Task: estimate the GGA-PBEsol result for Ta7Cu6 [R-3m] (+1.5% biaxial strain in the (0001) plane, other dimensions held).
Answer: density of states within about 0.4 eV of the Fermi level 0.789 states/eV per atom, energy relative to the unstrained cell 9.158 meV/atom and mean in-plane stress, positive in tension 6.619 GPa

Task: estimate the GGA-PBEsol result for Au8AgSn2 [C2/m] (-1% uniaxial strain along [100]).
Answer: density of states within about 0.4 eV of the Fermi level 0.294 states/eV per atom, energy relative to the unstrained cell 0.332 meV/atom and uniaxial stress, positive in tension -0.590 GPa

Q: What does vdW-DF2 give for HfWSi2C4 [P3m1] (P3m1 order with 20% unlike pairs)?
A: The density of states within about 0.4 eV of the Fermi level is 0.348 states/eV per atom.

Q: What does LDA give for Fe4Sn5Si3 [C2] (remark: doubtful: the average over energy may be far from the value at the Fermi level itself, and can even change the other way)?
A: The density of states within about 0.4 eV of the Fermi level is 0.483 states/eV per atom.

Q: What does HSE06 give for W2Pb2S5Se3 [P3m1]?
A: The density of states within about 0.4 eV of the Fermi level is 0.248 states/eV per atom.

Q: What does r2SCAN+rVV10 give for Ta5Sn3 [I4/mcm] (remark: doubtful: the average over energy may be far from the value at the Fermi level itself, and can even change the other way)?
A: The density of states within about 0.4 eV of the Fermi level is 0.511 states/eV per atom.

Task: estimate the r²SCAN result for Sr2NiO2Cl2 [I4/mmm] (spins alternating (101) planes).
Answer: density of states within about 0.4 eV of the Fermi level 0.189 states/eV per atom and largest spin moment on one atom 0.654 μB

Q: What does GGA-PBEsol give for PuAl2 [Cmmm] (remark: doubtful: the average over energy may be far from the value at the Fermi level itself, and can even change the other way)?
A: The density of states within about 0.4 eV of the Fermi level is 1.794 states/eV per atom.

Q: What does r²SCAN give for Y2SbTe [P4/mmm]?
A: The density of states within about 0.4 eV of the Fermi level is 0.377 states/eV per atom and the energy relative to the R-3m order is 6.386 meV/atom.

Task: estimate the HSE06 result for MgTiRh4Zn2 [P4/mmm] (P4/mmm order with 33% unlike pairs).
Answer: density of states within about 0.4 eV of the Fermi level 0.272 states/eV per atom

Q: What does LDA give for NbWMn2 [P4/mmm] (P4/mmm order with 67% unlike pairs)?
A: The density of states within about 0.4 eV of the Fermi level is 1.341 states/eV per atom.

Q: What does r2SCAN+rVV10 give for As2Ge3S3Te3 [R3m]?
A: The density of states within about 0.4 eV of the Fermi level is 0.191 states/eV per atom.

Q: What does HISS give for VCo3 [P63/mmc] (-3% biaxial strain in the (10-10) plane, other dimensions held)?
A: The density of states within about 0.4 eV of the Fermi level is 0.267 states/eV per atom.

Q: What does LDA give for TiHf2NbO8 [Cm] (remark: doubtful: the average over energy may be far from the value at the Fermi level itself, and can even change the other way)?
A: The density of states within about 0.4 eV of the Fermi level is 0.600 states/eV per atom.

Task: estimate the GGA-PBEsol result for TaNb2Ni2Al7 [Cm] (+1.5% uniaxial strain along [010]).
Answer: density of states within about 0.4 eV of the Fermi level 0.622 states/eV per atom, energy relative to the unstrained cell 2.469 meV/atom and uniaxial stress, positive in tension 3.627 GPa

Task: estimate the rVV10 result for Nb2MoReSe8 [P3m1] (-2% biaxial strain in the (0001) plane).
Answer: density of states within about 0.4 eV of the Fermi level 0.599 states/eV per atom, energy relative to the unstrained cell 10.11 meV/atom and mean in-plane stress, positive in tension -3.458 GPa